## Ca3Mg4Y2 [P-3m1], (0001) surface, 10.2 Å film
r2SCAN+SOC results
remark: doubtful
electronic density of states near the Fermi level (within about 0.2 eV): 0.981 states/eV per atom

## AlLa2Ge2 [No. 127], neutral antisite aluminum on the germanium sublattice, 30-atom supercell, referenced to the pure elements
PBEsol results
formation energy E_f: 0.75 eV